DFT results

| Compound | Space group | experimental value | Theory | Remark | Result |
|---|---|---|---|---|---|
| Na7Fe2O2Cl9 | #71 | - | r2SCAN+U+rVV10 | - | calculated E_gap 0.95 eV |
| PbTa2S2 | #187 | - | r2SCAN+rVV10 | the magnetic order is undecided | largest local moment 0.21 μ_B; magnetic polarization J 0.10 T; abs((N_↑ − N_↓)/(N_↑ + N_↓)) at EF 13 %; energetic preference for ferromagnetism over the lowest-lying alternative ordering 0.9 meV per magnetic atom |
| Y4MgO4S3 | #166 | - | r2SCAN | - | mean atomic volume 16.7 Å3/atom |
| PaSi2 | #191 | - | r2SCAN | - | formation energy from the elements -0.52 eV per atom |
| MnFeO(AsO4) | C2/c | - | r2SCAN+U | - | energy gain of noncollinear order over the lowest collinear state 1.5 meV per magnetic atom; frozen-geometry noncollinear (NCL) energy gain 2.5 meV per magnetic atom; stabilization energy of the most stable spin configuration found, collinear or not, relative to the trial's own configuration 1.5 meV per magnetic atom; energy of the FM state above the lowest magnetic order (collinear or noncollinear) 91 meV per magnetic atom |
| ScTi2Rh4Sb | #139 | - | r2SCAN | the magnetic order is undecided | net magnetization 0.11 μ_B/atom |
| Ni5Mn7F24 | #149 | - | r2SCAN+U | - | net magnetization 0.69 μ_B/atom |
| Rb3Ni2AuF9 | #123 | - | r2SCAN+U | - | calculated E_gap 0.42 eV |
| PbCO3 | #198 | PbCO3 (Pnma): band gap 4.4 eV | HSE06 | - | calculated E_gap 4.89 eV |
| CsRhAuAs | P4/nmm | - | r2SCAN | - | net magnetization 0.00 μ_B/atom |
| AgPdF4 | #14 | - | r2SCAN | - | largest local moment 0.60 μ_B; magnetic polarization J 0.00 T; energetic preference for ferromagnetism over the lowest-lying alternative ordering -9 meV per magnetic atom |
| inverse trirutile Mn2TeO6 | #136 | - | PBE | - | calculated minimum direct energy gap 0.26 eV |
| Pb(SeO3)2 | #147 | - | r2SCAN+rVV10 | - | net magnetization 0.00 μ_B/atom |
| Ba2Eu(BO3)2 | Cm | - | r2SCAN | - | D_calc 5.52 g/cm3; E_hull (compound itself excluded from the hull) 73 meV/atom; crystal binding energy relative to isolated atoms 6.20 eV per atom |
| Fe2AlS4 | Fd-3m | - | r2SCAN | - | mean atomic volume 18.2 Å3/atom |
| vacancy-ordered double perovskite Cs2TeBr6 | - | - | HSE06, on r2SCAN+rVV10's cells | - | rate of change of the HSE06 band gap with pressure -157.6 meV per GPa |